Simulation summary

* interface model 2 of SiO2 on Si(001), Si dangling bond (backed by three Si, a centre of the Pb family) near the interface, Si side of interface 2, d = 1.3 Å: r²SCAN (remark: one site in one model; one charge is only metastable; the same calculation in HSE06 failed its lab check) transition level above valence band of Si (+1/0) -0.39 eV